- interstitial F in a stack of orthorhombic Hf0.5Zr0.5O2 between TiN(111) electrodes with 5.6 more O per nm², 1.6 Å inside the electrode from interface 1, 6.3×10¹³ per cm²: LAK (remark: one site in one model; the defect moves or rebonds away from this site) Bader partial charge of F -0.88 e
- trigonal Te, F_i: r2SCAN+rVV10 Bader charge of the F atom in charge state +1 -0.76 e, Bader charge of the F atom in charge state -1 -0.80 e
- monoclinic ZrO2 in P21/c, interstitial F: r²SCAN (remark: the guest may have taken a host atom's site) Bader charge of the F atom in charge state +3 -0.79 e, Bader charge of the F atom in charge state +1 -0.80 e
- F on N's site in a stack of amorphous HfO2 between TiN(001) electrodes with 5.2 more O per nm², in the electrode's outer plane at interface 1, at a site bonded to 1 Hf + 5 Ti, 8.6×10¹³ per cm²: HSE06 (remark: one site in one model; includes another atom's leaving its site) Bader partial charge of F -0.85 e
- B3 AlP, F_P: r²SCAN Bader charge of the F atom in charge state +2 -0.96 e, Bader charge of the F atom in charge state +1 -1.01 e, Bader charge of the F atom in charge state 0 -1.02 e
- hexagonal La2O3 in P-3m1, F on O's site, on the 1a site with 6 La + 6 O neighbours at a mean 2.94 Å: r²SCAN Bader charge of the F atom in charge state +1 -0.86 e
- 2H-MoSe2 in P63/mmc, F_i: r2SCAN+rVV10 Bader charge of the F atom in charge state -1 -0.74 e
- hexagonal CdS, F_i: r2SCAN+rVV10 Bader charge of the F atom in charge state +1 -0.67 e, Bader charge of the F atom in charge state -1 -0.82 e